Calculated properties

With hybrid DFT (HSE06), we obtain for K8AgAuBr6 [Immm, #71] a calculated density of 2.968 g cm⁻³, an avg. NN distance r_NN of 3.342 Å, a length of lattice vector a of 9.499 Å, a b lattice parameter of 9.575 Å, a unit cell dimension c of 13.50 Å and an average of the 6 shortest interatomic distances from the K site of 3.373 Å. With PET-OMat-S (machine-learned potential), we obtain for HfZrTa6Ge4 [Amm2, #38] (remark: without LO-TO splitting) a maximum zone-center phonon frequency (no LO-TO splitting) of 269 cm⁻¹. Calculations on HfZr3STe7 [P3m1, #156] (+0.8% isotropic strain within the (0001) plane) with MVS yield a DOS within ~0.4 eV of E_F of 0.164 states/eV per atom. With optPBE-vdW, we obtain for Pb2SnSTeSe [Cm, #8] a ΔH_f of -0.51 eV atom⁻¹. Calculations on Sc3Zn [Pm-3m, #221] with MACE-MPA-0 (machine-learned potential) yield a ΔH_f of -0.10 eV atom⁻¹. With rVV10, we obtain for Ta5Mo3 [P4/mmm, #123] a DOS within ~0.2 eV of E_F of 0.913 states/eV per atom. Calculations on Hf2Zr2NbS10 [P3m1, #156] (+0.5% isotropic strain within the (0001) plane) with r2SCAN+D3(BJ) yield a DOS within ~0.4 eV of E_F of 0.192 states/eV per atom, an E(ε) − E(0) of 0.522 meV atom⁻¹ and an average of the two in-plane principal stresses (tension taken as positive) of 0.873 GPa. With MACE-MPA-0+D3(BJ) (machine-learned potential), we obtain for Mg5SSeTe3 [R3m, #160] (uniaxial strain ∥ [1-100]: +1.2%) a mean atomic volume of 29.5 Å³ per atom. With DFT-PBEsol, we obtain for Fe2Ir4Ni3 [C2/m, #12] (remark: not the ground state) a mean atomic volume of 12.2 Å³ per atom. With rVV10, we obtain for Sr2SI2 [R-3m, #166] a bulk modulus B of 23 GPa. Calculations on Nb4ZrFe5 [P4/mmm, #123] (under an applied pressure of 6 GPa) with DFT (r2SCAN) yield a calculated band gap of 0.00 eV. Calculations on Cs2Cd2PBi [P4mm, #99] (at the lattice parameters of Cs2Cd2AsBi) with HSE12 (remark: doubtful) yield a calculated band gap of 0.55 eV.